According to HSE03, Mo2Ge (P-3m1, no. 164) has a calculated band gap of 0.00 eV.
According to r2SCAN+SOC, LuCu4In (F-43m, no. 216) ((001) in-plane biaxial strain of +3.6%) has a calculated band gap of 0.00 eV.
At the HISS+SOC level, La4Al4SeS (C2/m, no. 12) shows a calculated band gap of 0.00 eV.
According to HISS+SOC, In5Al2As4Sb3 (R3m, no. 160) (remark: doubtful: so small a gap may close between the k-points) has a calculated band gap of 0.09 eV.
According to HISS, BeCu2SnTe4 (I-4, no. 82) (uniaxial strain ∥ [100]: -0.8%) has a calculated band gap of 1.24 eV.
At the r2SCAN+rVV10 level, Sn3S5Se (P3m1, no. 156) shows a calculated band gap of 0.24 eV.
At the DFT-LDA level, BiTlSe3 (R3m) (on the lattice of BiInSe3) (remark: doubtful: the gap is so narrow that the bands may be crossed or inverted) shows a calculated band gap of 0.14 eV.
Measurements on AlN (F-43m) find a band gap of 5.34 eV (zincblende). At the hybrid DFT (HSE06) level, zinc-blende aluminum nitride shows a calculated band gap of 4.64 eV.
According to HLE16, CaGaTaO5 (C2/c, no. 15) has a calculated band gap of 3.56 eV.
At the hybrid DFT (HSE06) level, Pt2AuHg3 (P4/mmm, no. 123) (3 GPa) shows a calculated band gap of 0.00 eV.
According to WC, Zr2InN (P6_3/mmc, no. 194) ((0001) in-plane biaxial strain of -1.5%) has a calculated band gap of 0.00 eV.
According to DFT-LDA, LiRuIn2 (Fm-3m, no. 225) has a calculated band gap of 0.00 eV.
At the DFT-LDA level, manganese disilicide (I4/mcm, no. 140) shows a calculated band gap of 0.00 eV.
At the HISS level, AuF2 (Cmce) shows a calculated band gap of 0.00 eV.
At the r2SCAN+SOC level, Ag5Sn (C2) (-3% biaxial strain in the (100) plane, other dimensions held) shows a calculated band gap of 0.00 eV.
At the vdW-DF3-opt1 level, RbPbSbBr6 (P312, no. 149) shows a calculated band gap of 2.60 eV.